First-principles data

r2SCAN with independent particles and HSEsol's gap predicts that InAsS$_3$ [Cmc2$_1$] (gap: own, wavelength: 1064, thickness: 500) has a polarization anisotropy of the absorption onset of 0.13 eV, an absorption coefficient at 1064 nm of 0.00 per μm, a maximum theoretical power conversion efficiency (PCE) of a solar absorber layer 500 nm thick of 11.6 % and an ε$_∞$ (IPA) of 9.50.
r2SCAN+U with independent particles and r2SCAN+U's gap gives Fe$_9$O$_{10}$ [P-1] a polarization anisotropy of the absorption onset of 1.16 eV, an ε$_∞$ (IPA) of 5.75, an absorption coefficient at 589 nm of 2.16 per μm and a maximum theoretical power conversion efficiency (PCE) of a solar absorber layer 50 nm thick of 11.4 %.
r2SCAN with independent particles and r2SCAN's gap predicts that Fe$_2$La$_2$Se$_5$ [Cmc2$_1$] (gap: own, wavelength: 589, thickness: 500) has a polarization anisotropy of the absorption onset of 0.37 eV, an absorption coefficient at 589 nm of 17.89 per μm, a maximum theoretical power conversion efficiency (PCE) of a solar absorber layer 500 nm thick of 13.2 % and an ε$_∞$ (IPA) of 14.55.
r2SCAN with independent particles and HSE06's gap predicts that SnGa$_2$MgN$_4$ [I-42m] (gap: HSE06, wavelength: 532, thickness: 500) has a polarization anisotropy of the absorption onset of 0.04 eV, an absorption coefficient at 532 nm of 0.00 per μm, a maximum theoretical power conversion efficiency (PCE) of a solar absorber layer 500 nm thick of 13.1 % and an ε$_∞$ (IPA) of 5.22.